amorphous In-Zn oxide (In:Zn = 2:1), In atom (bonded to 5 O; 2.70 Å from the defect) at interstitial H (charge +1; as a hydroxyl; nearest metals In at 2.6 Å, In at 2.7 Å, In at 2.7 Å, Zn at 2.8 Å and In at 2.9 Å); LAK on r2SCAN geometries (remark: such values missed their lab check, which had only other elements; a learned potential made the glass; includes a lasting rearrangement of the glass); ¹¹⁵In NQCC (C_Q) -174 MHz